compound & space group & method & E$_{form}$ [eV per atom] \\
\hline
orthorhombic Fe$_{5}$Ga & Cmmm & r2SCAN meta-GGA & -0.1 \\